- tetragonal CuPS3 (#136), Sn_P, 1 in 8: PET-OMat-S (machine-learned potential) ΔE_sub 0.08 eV
- trigonal Hf2S4Se2Ta (#164), Cl_S (site 2 of 2), 1 in 16: PET-OMat-S (machine-learned potential) (remark: doubtful: it includes the strain energy of another functional's geometry) ΔE_sub -0.25 eV
- triclinic Hf2ZrTiS8 (hafnium zirconium titanium sulfide) (#1), As_S (site 8 of 8), 1 in 16: SevenNet-0+D3(BJ) (machine-learned potential) ΔE_sub 2.27 eV
- 1T-NbS2, Se_S, 1 in 18: HSE06+D3(BJ) (remark: doubtful: the cells may differ in a second way, such as a distortion that only some of them made, so their differences needn't come from the stated change) ΔE_sub 0.29 eV
- tetragonal YRh4Ge2 (yttrium rhodium germanide) (#136), Pt_Rh, 1 in 16: GGA-PBEsol ΔE_sub -0.20 eV
- tetragonal Al2GeSe (#122), S_Se, 1 in 10: HSE06 (remark: doubtful: it includes the strain energy of another functional's geometry) ΔE_sub -0.13 eV
- NiAs-type BaO (P63/mmc), Ti substituting for Ba, 1 in 18: rev-vdW-DF2 (remark: doubtful: it includes the strain energy of another functional's geometry) ΔE_sub 1.90 eV
- rock-salt CaO (Fm-3m), Cd substituting for Ca, 1 in 16: HSE06 (remark: doubtful: it includes the strain energy of another functional's geometry) ΔE_sub 3.82 eV
- ScRh2CoB (P4/mmm), Mn substituting for Rh, 1 in 12: GGA-PBEsol ΔE_sub 1.12 eV
- orthorhombic BGaO4Pb (#62), Ge_Ga, 1 in 4: MACE-MPA-0 (machine-learned potential) ΔE_sub 1.02 eV
- trigonal CGaNTi3 (#164), Sn_Ga, 1 in 8: OFR2 (remark: doubtful: it includes the strain energy of another functional's geometry) ΔE_sub 0.14 eV
- orthorhombic intermetallic Mg4YCu (#65), Al_Mg (site 6 of 6), 1 in 32: r²SCAN ΔE_sub -0.12 eV
- trigonal ordered Sr0.25Ca0.75Cu (#156), Mg_Ca (site 3 of 3), 1 in 12: GGA-PBEsol ΔE_sub 0.50 eV
- orthorhombic K2CuVS4 (potassium copper vanadium sulfide) (#70), As_S, 1 in 16: r²SCAN ΔE_sub 2.31 eV
- Rh3Ga5 (P-1), Al substituting for Ga (site 2 of 5), 1 in 20: GGA-PBEsol ΔE_sub -0.45 eV
- full-Heusler Co2FeGa, Ru_Fe, 1 in 8: r²SCAN ΔE_sub 0.71 eV
- trigonal intermetallic Rh2Pd (#164), Au_Pd, 1 in 9: TM (remark: doubtful: it includes the strain energy of another functional's geometry) ΔE_sub 0.19 eV
- cubic Ba2RuInO6 (barium ruthenium indium oxide) (#225), Hg_In, 1 in 4: r²SCAN (remark: not the ground state) ΔE_sub 4.84 eV
- monoclinic Ba3In2Ge4 (barium indium germanide) (#12), Sb_Ge (next to 3 In), 1 in 12: vdW-DF2 (remark: doubtful: it includes the strain energy of another functional's geometry) ΔE_sub -0.29 eV
- tetragonal intermetallic Rh2Zn (#139), In_Zn, 1 in 9: PET-OMAD-S (machine-learned potential) ΔE_sub 0.28 eV
- monoclinic F2NiS6 (#12), Co_Ni, 1 in 4: r2SCAN+rVV10 (remark: not the ground state) ΔE_sub -0.02 eV
- rhombohedral CaHf4S8 (calcium hafnium sulfide) (#166), Cr_Hf (site 1 of 2), 1 in 8: GGA-PBEsol ΔE_sub 2.75 eV
- monoclinic intermetallic Y3Zn4Al7 (#12), Mg_Zn (9-fold site), 1 in 12: r²SCAN ΔE_sub 0.88 eV
- 1T-TiS2 (P-3m1), Hf substituting for Ti, 1 in 9: HSE06+D3(BJ) (remark: doubtful: it includes the strain energy of another functional's geometry) ΔE_sub -0.66 eV
- trigonal YbRh6P4 (ytterbium rhodium phosphide) (#143), S_P (9-fold site), 1 in 12: r²SCAN ΔE_sub 1.80 eV
- hexagonal LiBa2AgP2 (lithium barium silver phosphide) (#187), Cd_Li, 1 in 4: GGA-PBEsol ΔE_sub 0.95 eV
- A15 Mo3Si (#223), Cu_Si, 1 in 8: HSE06 (remark: doubtful) ΔE_sub 1.70 eV
- La2Ag2Al3 (C2/m), Zn substituting for Al (5-fold site), 1 in 12: MACE-MPA-0 (machine-learned potential) ΔE_sub 0.14 eV
- orthorhombic intermetallic YSc4Hf (#38), Ti_Y, 1 in 6: HSE06 (remark: doubtful: it includes the strain energy of another functional's geometry) ΔE_sub 0.33 eV
- cubic intermetallic Zr6AuGa (#200), Si_Ga, 1 in 4: r2SCAN+SOC ΔE_sub -0.25 eV
- MnB2GeO6 (R-3), Cd substituting for B, 1 in 8: r2SCAN+rVV10 ΔE_sub 6.50 eV
- triclinic S7Ta2TeW2 (#1), Nb_Ta (4-fold site), 1 in 4: rVV10 (remark: doubtful: it relaxed to a cell whose proportions differ from the given one's by over 8%) ΔE_sub -0.15 eV